First-principles data

We ran PET-OMat-S (machine-learned potential) on Ga6P2AsSb3 [P3m1] and found that its elastic constant C44 is 29.40 GPa, its Poisson's ratio (Hill average) is 0.250, its Vickers hardness (empirical estimate) is 4.860 GPa, its longitudinal speed of sound in a polycrystal is 4.422 km/s, its transverse speed of sound in a polycrystal is 2.553 km/s and its elastic Debye temperature is 285.6 K.
We ran DFT (r2SCAN) on ordered Ge<sub>0.25</sub>Sn<sub>0.75</sub>O<sub>2</sub> [Pmmm] and found that its calculated band gap is 1.59 eV.